DFT results

* an adlayer of atomic Cl on Si-terminated ZrSi2(021) (axes c < a < b), 0.92 nm² cell: RPBE//rev-vdW-DF2 (remark: not checked against measurements; the surface itself rearranges) E_f per adsorbate at 8.7 nm⁻² (average, referenced to Cl2(g)) -1.65 eV
* unsupported 8-cation-layer (101) slab cleaved from ferroelectric o-HfO2 (Pca21), polar axis c, with 2 × (OH⁻ added on the positive face and H⁺ added on the negative face) per 36 Å² cell: r²SCAN+rVV10 (remark: not checked against measurements) mean cation q_Bader (cation layer 1 from the +P face) 2.60 e, mean cation q_Bader (cation layer 2 from the +P face) 2.65 e, mean cation q_Bader (cation layer 3 from the +P face) 2.66 e, mean cation q_Bader (cation layer 4 from the +P face) 2.66 e, mean cation q_Bader (cation layer 5 from the +P face) 2.66 e, mean cation q_Bader (cation layer 6 from the +P face) 2.66 e
* o-HfO2:Ce (Pca2₁, 12.5% of cations) with the dopants filling successive neighbouring cation planes stacked along [100], stress-free, Hf28Ce4O64 cell: DFT (LDA) (remark: not checked against measurements) Hill average of the bulk modulus, K_H 223 GPa, G_H 109 GPa
* Ru at the Σ17 [001] (530) STGB in Mo (bcc), substituting for Mo, 1.15 solute atoms per nm²: r²SCAN + Landauer transport (remark: this method missed its lab check on pure metals' clean boundaries; may not be converged) solute contribution to the specific grain boundary resistance -0.047 fΩ m², specific resistance 0.814 fΩ m², average reflection probability R 49.3 %, specific Landauer conductance (per unit area) 0.6063 ×10¹⁵ S/m²
* wurtzite GaN (P63mc), Li substituting for Ga (Li(Ga)), charge +1, spin 3/2, about Cs symmetry, nucleus: Ga with 4 N at 1.93 to 1.95 Å, 1.95 Å from the atom with the most spin: r²SCAN on HSE06 geometries (remark: a lower, rearranged state exists; the ground state is unsure) e²qQ/h for ⁶⁹Ga 12.0 MHz, integrated spin magnetization in the atom's Voronoi volume -0.006 electrons
* unsupported 3-cation-layer (001) slab cleaved from ferroelectric o-Hf0.5Zr0.5O2 (Pca21), polar axis c, Hf and Zr in alternate planes, with 1 × (F⁻ added on the positive face and O replaced by F on the negative face) per 26 Å² cell: LDA on r²SCAN+rVV10 geometries (remark: not checked against measurements) E_surf (mean of both faces, relative to the crystal and free HF and H2O at 0 K) 1.16 J/m², relative energy (references: monoclinic P21/c bulk, free HF and free H2O, 0 K) 681.4 meV per cation, bulk energy of the parent phase with respect to monoclinic P21/c bulk 43.9 meV per cation, reaction energy per pair of surface charges added to the bare film, consuming HF and releasing H2O (negative = favorable) -4.177 eV, vacuum level difference between the polar faces (positive minus negative) -1.24 eV
* aqueous conversion of [Zn(C2H7NO)2(H2O)2]²⁺ (octahedral, singlet, ligand bound by 2 alcohol OH and 2 amine N, protonated at coordinated alcohol O ×2) to [Zn(C2H7NO)2(H2O)]²⁺ (trigonal bipyramidal, singlet, ligand bound by 2 alcohol OH and 2 amine N, protonated at coordinated alcohol O ×2), balanced by liquid water; ligand, in any protonation state: ethanolamine: LC-ωPBE-D3(BJ)/SMD//B3LYP-D4 with no outer waters (remark: not checked against measurements) standard Gibbs energy difference (products − reactants) at 25 °C -4.0 kJ/mol
* Al2Ti (Cmmm), jump of one host Ti atom into a neighboring Ti vacancy, 3.78 Å jump with fractional vector 0, -0.31, 0, with the a axis shorter than b: PBEsol + a wind-force scattering model (remark: the same calculation in r2SCAN missed its lab check; may depend on the cell's size; another atom leaves its site on the way; the calculated sign isn't robust; its sign is often wrong in transition metals) electromigration wind-force coefficient K, Z*_wind × ρ, with j parallel to the jump vector (negative = force in the direction of electron flow) 18 μΩ-cm
* the gas-phase reaction Ga(acac)3 + HF → GaF(acac)2 + Hacac, acac: acetylacetonato: transition-state theory on ωB97M-V//PBE0-D3(BJ) (remark: not checked against measurements; the barrier from the reactants' complex may be much higher) log10(k′/s⁻¹), with k′ the pseudo-first-order rate constant at 100 Pa co-reactant and 200 °C -3.9, log10(k′/s⁻¹), with k′ the pseudo-first-order rate constant at 100 Pa co-reactant and 300 °C -2.8, log10(k′/s⁻¹), with k′ the pseudo-first-order rate constant at 100 Pa co-reactant and 400 °C -2.0
* (2×1)-reconstructed Si(100) carrying one F on every dimer atom, etch step (*Si)2(*SiF)Si• + SF6(g) → (*Si)2(*SiF)SiF + SF5(g) (the dangling bond taking F from SF6), 1.18 nm² cell: rev-vdW-DF2//r²SCAN+rVV10 (remark: r2SCAN+rVV10 missed its lab check on barriers; semilocal DFT tends to lower or remove radicals' barriers) activation energy E_a, referenced to the adsorbed state 0.23 eV, energy of the transition state relative to the isolated reactants 0.02 eV, overall barrier including desorption (largest rise from any state to a later one) 0.23 eV
* gas-phase reaction [AlH2(vinyl)]2 → 2 AlH2(vinyl): ωB97M(2)//PBE0-D3(BJ) (remark: not checked against measurements) heat of dissociation at 298 K 129.9 kJ/mol
* a-InGaZnO4 cooled at a rate of 3 × 10¹² K/s, Ga atom (neighbours O at 1.82, 1.84 and 1.88 Å; H at 1.63 Å; nearest metal In at 2.89 Å; 1.63 Å from the defect) at interstitial H (charge -1; as H on metal; nearest metals Ga at 1.6 Å, In at 2.1 Å, Zn at 2.6 Å, Zn at 3.2 Å and Zn at 3.3 Å): HSE06 on r²SCAN geometries (remark: such values missed their lab check; a learned potential made the glass; usually not the lowest form at this charge; includes a lasting rearrangement of the glass) ⁷¹Ga C_Q 12.7 MHz, asymmetry parameter of the nuclear quadrupole interaction 0.81
* Co(acac)2 adsorbed on Co/Si-terminated CoSi(100), acac: acetylacetonate: rev-vdW-DF2 longest C–O bond in the adsorbed species 1.32 angstrom
* gaseous AlH(OH)2, name: hydridodihydroxoaluminium: B2GP-PLYP-D3(BJ)//ωB97X-D3(BJ) (remark: not checked against measurements; a structure keeps a stray imaginary mode) adiabatic ionization potential 10.67 eV
* H⁻ formation from CH2FCH=CH2 by gas-phase DEA with CHFCHCH2 as the neutral co-product, parent molecule: 3-fluoropropene: CCSD(T)//ωB97X-D3(BJ) (remark: not checked against measurements) 0 K thermochemical threshold energy 2.87 eV
* metathesis reaction SiH(CH3)3 + Si2H6 → SiH2(CH3)2 + CH3SiH2SiH3 in the gas phase: ωB97M-V//ωB97X-D3(BJ) Eckart tunneling correction factor for the highest transition state at 100 °C 1.1, Eckart tunneling correction factor for the highest transition state at 200 °C 1.1, Eckart tunneling correction factor for the highest transition state at 300 °C 1.1, Eckart tunneling correction factor for the highest transition state at 400 °C 1
* HfRuSi (P-62m), r2SCAN structure: r²SCAN with spin–orbit coupling + Boltzmann transport with a constant mean free path (remark: the same calculation in r2SCAN missed its lab check; so anisotropic that a polycrystal's value can lie far from the mean) ordinary Hall coefficient for B ∥ a and ω_cτ ≪ 1 at 295 K (R_H < 0 for electrons) -3.25 ×10⁻¹⁰ m³/C, weak-field ordinary Hall constant at 295 K for a c-axis field (positive if hole-like) -7.60 ×10⁻¹⁰ m³/C, direction-averaged ordinary low-field Hall coefficient R_H at 295 K (negative for electrons) -4.70 ×10⁻¹⁰ m³/C
* loss of one H atom from a ligand of adsorbed Ir(acac)2 yielding Ir(CH3C(O)CC(CH3)O)(acac)* and H* on Ir(211), acac: acetylacetonate: harmonic transition-state theory on optB88-vdW//rev-vdW-DF2 (remark: the same calculation in rev-vdW-DF2 missed its lab check on barriers) log10 k_fwd (s⁻¹) at 200 °C 6.2, log10 k_fwd (s⁻¹) at 300 °C 7.5, log10 k_fwd (s⁻¹) at 400 °C 8.4, base-10 logarithm of the per-site reverse rate constant in s⁻¹ at 300 °C and unit coverages 0.6
* amorphous SiOCN with 11% H (modelled as Si40O40N18C10H14), reaction Si-C + H2O → Si-OH + H-C of one molecule with one Si-C bond, at one 1.88 Å bond picked as typical, with the attacked Si bonded to 2 O, 1 N and 1 C, and the leaving C to 2 H and 2 Si at angles of 106°, 106° and 129° to the bond: r²SCAN+rVV10 (remark: the glass is a bond-switching model) zero-point vibrational energy correction for the pre-reactive complex with respect to the separated molecule and glass 0.08 eV, ZPE correction to the barrier measured from the separated reactants (free gas and empty glass) -0.02 eV, zero-point energy correction to the reaction energy (relative to the free gas and the empty glass) 0.16 eV
* SiH2I2-adsorbed hydroxylated anatase TiO2 (001) surface, 4.7 terminal OH groups/nm², coverage 0.78 per nm², intact: r²SCAN+rVV10 (remark: the real surface's reconstruction is left out; at best metastable, as a reacted form is lower in r2SCAN+rVV10) net charge of the adsorbed species by Bader partitioning 0.07 e, shift in the local vacuum level above the surface upon adsorption -0.15 eV
* Sb adsorbed on free-standing single-layer h-BN: r²SCAN+rVV10 with spin–orbit coupling (remark: the conduction band edge is a weakly bound state; such values missed their lab check) (+/0) CTL below the CBM 5.13 eV, (0/−) CTL below the CBM 1.00 eV
* reaction Ru(hfac)2(CO)2* → Ru(CF3C(O)CC(CF3)O)(hfac)(CO)2* + H* on Ru(0001), hfac: hexafluoroacetylacetonate: harmonic transition-state theory on RPBE//rev-vdW-DF2 base-10 logarithm of the per-site reverse rate constant in s⁻¹ at 300 °C and unit coverages -4.7, log10 of the reactive uptake coefficient per gas-surface collision at T = 300 °C -25.9
* bare Co(0001) surface, Cl atom (in BCl; bonded to B) of reacted BCl3 (split into BCl (on Co) and 2 × Cl (on Co)), coverage 1.19 per nm²: r²SCAN+rVV10 (remark: other products may be lower) internuclear distance of the chlorine-boron bond 1.73 angstrom, vertical offset Δz from the highest non-H atom of the pre-adsorption surface 3.2 angstrom
* non-crystalline In–Ga–Zn oxide with [In]:[Ga]:[Zn] = 1:2:1, Ga atom (neighbours O at 1.84, 1.87 and 1.91 Å; nearest metal Ga at 3.04 Å; 1.8 Å from the defect) with the most spin in its sphere at an O vacancy (charge +1; the missing O was bonded to 1 In, 2 Ga and 1 Zn; nearest metals Ga at 1.8 Å, In at 1.9 Å, Ga at 2.5 Å, Zn at 2.6 Å and Ga at 3.8 Å): HSE06 on r²SCAN geometries (remark: a learned potential made the glass; this form is never the stable one in HSE06) atomic s spin population ρ_s in the PAW sphere 0.079 electrons, p component of the local spin magnetization in the PAW sphere 0.087 electrons, n_d↑ − n_d↓ in the atom's PAW sphere 0.009 electrons